Simulation summary

Ti$_{3}$Bi (space group Pm$\bar{3}$n) by r2SCAN -> mean spins with what they induce (Ti) 0.88 μB
Zr$_{3}$IrPd (space group Cmcm) by r2SCAN -> reflectance (450 nm) 50 %, reflectance (550 nm) 55 %, reflectance (633 nm) 62 %, reflectance (650 nm) 63 %
Ni3InGe2 (space group P6/mmm) by r2SCAN -> interband ε2 (3 eV) 8.9, interband ε2 (5 eV) 14
Zr$_{9}$Mo$_{4}$Rh (space group P6$_{3}$/mmc) by r2SCAN -> colour CIELAB (L*) 82, colour CIELAB (a*) 1, colour CIELAB (b*) 1, colour CIELAB (C*) 2
Ca$_{6}$Al$_{7}$ (space group R$\bar{3}$m) by r2SCAN -> unscreened plasma energy of free electrons 3.79 eV, least unscreened plasma energy over polarisations 2.41 eV, lowest plasmon 12.11 eV, plasmonic quality −ε1/ε2 at 633 nm 0.57, sunlight absorbed by an opaque piece 32 %, daylight through a 10 nm film 32 %
Cs2PoF6 (space group P-3m1) by r2SCAN shifted to the HSE06 gap+SOC -> refractive index at long wavelengths 1.63, electronic permittivity 2.65, refractive index at 589 nm 1.65, birefringence at long wavelengths 0.024, birefringence at 589 nm 0.024, Abbe number 34
Y$_{11}$Mg$_{9}$Zn$_{4}$ (space group Cmmm) by r2SCAN -> magnetic moment 0.04 μB per atom
FeRuIr (space group Imm2) by r2SCAN -> magnetic moment 0.00 μB per atom
Cs$_{3}$KF$_{4}$ (space group Cmmm) by r2SCAN shifted to the HSE06 gap -> onset of direct absorption at 1 per μm 7.68 eV, calculated onset above band gap 0.51 eV, onset of direct absorption at 10 per μm 8.39 eV, direct absorption at 589 nm 0.00 per μm, efficiency of an ideal solar cell 0.5 μm thick by direct absorption 0.0 %
Mg$_{5}$Ag$_{4}$Al$_{4}$ (space group I4/m) by r2SCAN -> volume 18.8 Å³ per atom
Na$_{9}$U$_{3}$Si$_{4}$O$_{20}$F$_{2}$ (space group P2/m) by r2SCAN+U -> shear modulus 36.3 GPa, Young's modulus 93.0 GPa, Poisson ratio 0.28, density 4.53 g/cm³, hydrostatic bulk modulus 68.9 GPa, universal anisotropy index 0.47
barium sulfite (space group Pm) by r2SCAN+SOC -> valence spin splitting 0.00 meV, conduction spin splitting 1 meV
TiNiRhAu (space group Pmmm) by r2SCAN -> mean Bader charge (Ti) 1.56 e, mean Bader charge (Ni) -0.09 e, mean Bader charge (Rh) -0.62 e, mean Bader charge (Au) -0.85 e
La$_{2}$Pt$_{5}$Cu$_{5}$ (space group Pmmm) by r2SCAN -> mean Bader charge (La) 1.71 e, mean Bader charge (Pt) -0.77 e, mean Bader charge (Cu) 0.08 e
FeNb$_{2}$VSe$_{10}$ (space group Pm) by r2SCAN+rVV10 -> largest spin moment within a sphere 3.20 μB
YAuAl (space group P-62m) by r2SCAN -> permittivity at 633 nm (ε1) -2.0, permittivity at 633 nm (ε2) 19
Zr$_{8}$MoSn$_{2}$ (space group Immm) by r2SCAN -> magnetic moment 0.04 μB per atom
Rb$_{3}$Ho$_{2}$YSe$_{6}$ (space group C2/m) by HSE06 (remark: 4f levels left out) -> calculated least direct gap 3.27 eV
Zr$_{3}$Mn$_{4}$Ge$_{4}$ (space group Immm) by r2SCAN -> states at the Fermi level per eV per atom of its element (Zr 4d) 0.55, states at the Fermi level per eV per atom of its element (Mn 3d) 0.63, states at the Fermi level per eV per atom of its element (Ge 4s) 0.011, states at the Fermi level per eV per atom of its element (Ge 4p) 0.10
Mg$_{7}$Mn (space group P$\bar{6}$m2) by r2SCAN -> log moment slope with log volume 0.29, hydrostatic bulk modulus 42.1 GPa
Sc$_{2}$RuPtGa$_{4}$ (space group Amm2) by r2SCAN -> states at the Fermi level 0.62 per eV per atom
Ca2Ni3Pt (space group R-3m) by r2SCAN -> bulk modulus 113 GPa
CsTlPdBr$_{4}$ (space group Pmmm) by r2SCAN+rVV10 -> volume 37.0 Å³ per atom
Ca$_{4}$Zn$_{3}$Si (space group Pmm2) by r2SCAN -> states at the Fermi level per eV per atom of its element (Ca 3d) 0.49, states at the Fermi level per eV per atom of its element (Zn 3d) 0.006, states at the Fermi level per eV per atom of its element (Si 3p) 0.37
Ca2Ni12Si7 (space group P-6) by r2SCAN -> states at the Fermi level 0.57 per eV per atom
Mg$_{3}$Ta$_{2}$Al$_{18}$ (space group Fd$\bar{3}$m) by r2SCAN -> calculated band gap with spin-orbit coupling 0.00 eV
Ba$_{5}$Bi$_{5}$O$_{13}$ (space group C2) by r2SCAN -> volume 18.3 Å³ per atom
TlSrTaS$_{4}$ (space group P2$_{1}$/m) by r2SCAN+rVV10 -> nearest neighbours (Ta–S) 2.27 Å, nearest neighbours (Sr–S) 3.02 Å, nearest neighbours (Tl–S) 3.25 Å
InGa$_{2}$Sn$_{4}$ (space group Cmmm) by r2SCAN -> volume 25.4 Å³ per atom
Sr$_{3}$ZnRhO$_{6}$ (space group R$\bar{3}$c) by r2SCAN -> wavelength (dip in reflectance) 670 nm, reflectance (dip in reflectance) 11 %
orthorhombic ErGePd2 (space group Pnma) by r2SCAN -> states at the Fermi level per eV per atom of its element (Er 5d) 0.37, states at the Fermi level per eV per atom of its element (Pd 4d) 0.15, states at the Fermi level per eV per atom of its element (Ge 4s) 0.016, states at the Fermi level per eV per atom of its element (Ge 4p) 0.33
Ti$_{6}$ZnIn$_{3}$ (space group P2$_{1}$/m) by r2SCAN -> states at the Fermi level 0.43 per eV per atom